Computed values

Formula; Symmetry; Case; Theory; Remark; Result
Rh2CoAl3; P4/mmm, No. 123; -; r2SCAN meta-GGA; -; net spin moment 0.1 μB per atom
MnFePtNi5; P4/mmm, No. 123; -; PET-OMat-S (machine-learned potential); -; "elastic stiffness c44 130.5 GPa; ν (Hill average) 0.164; longitudinal acoustic velocity (polycrystalline average) 4.660 km s⁻¹; vt (polycrystal) 2.954 km s⁻¹; θD from the mean sound velocity 424.6 K"
CuBa2Fe2N3; C2/c; -; HSE06 hybrid DFT; -; net spin moment 0.0 μB per atom
Ge6Si5C3; Cm, No. 8; -; HSE06 hybrid DFT; doubtful; computed minimum vertical band gap 0.246 eV
RbAsF4; C2, No. 5; -; GGA-PBEsol; -; "Voigt–Reuss–Hill shear modulus 4.94 GPa; Young's modulus (Voigt–Reuss–Hill average) 13.41 GPa; ν (Hill average) 0.356; longitudinal acoustic velocity (polycrystalline average) 2.529 km s⁻¹; vt (polycrystal) 1.196 km s⁻¹"
Y2PdZnO6; R-3, No. 148; -; HSE06 hybrid DFT; -; computed bandgap 3.4 eV
Al2Co7Ni; P3m1, No. 156; at 20 GPa; GGA-PBEsol; -; "lattice parameter along the a axis 2.470 Å; unit-cell parameter c 18.97 Å; theoretical density 8.703 g/cm3; ⟨dNN⟩ 2.362 Å; average nearest-neighbor distance at the 12-coordinate Al site 2.426 Å"
Na3NO3Se; R3c, No. 161; -; GGA-PBEsol; -; electron effective mass m* 0.43 mₑ
Cr2Au5Si; Pbam; -; r2SCAN meta-GGA; not the ground state; ΔHf 0.0 eV atom⁻¹
MnNi10; C2/m, No. 12; [010] axis strained by +3.6%, remaining dimensions unchanged; SevenNet-0 (machine-learned potential); -; "strain energy Es 9.979 meV/atom; uniaxial tensile stress (negative in compression) 7.969 GPa"
ordered Hg0.75Cd0.25S0.5Se0.5; Cmm2, No. 35; -; revM11; -; computed minimum vertical band gap 4.647 eV
C2H6N10O2; P-1, No. 2; ε_biax = -2% in the (001) plane; r2SCAN+D4; -; electron effective mass m* 3.21 mₑ
Y2PtZnO6; R-3, No. 148; -; MACE-MPA-0 (machine-learned potential); -; "elastic stiffness c44 33.63 GPa; ν (Hill average) 0.341; longitudinal acoustic velocity (polycrystalline average) 4.845 km s⁻¹; vt (polycrystal) 2.381 km s⁻¹; θD from the mean sound velocity 342.7 K"
RuF2Cl2; Cmmm, No. 65; -; rVV10; not the ground state; incompressibility 25 GPa
RhPdBi; P4/nmm, No. 129; -; r2SCAN meta-GGA; -; "theoretical density 12.31 g/cm3; ⟨dNN⟩ 2.733 Å; lattice parameter along the a axis 4.143 Å; unit-cell parameter c 6.575 Å; average nearest-neighbor distance at the 5-coordinate Bi site 2.729 Å"
RbLiTeBr4Cl2; C2, No. 5; -; MGGAC; -; electron effective mass m* 1.46 mₑ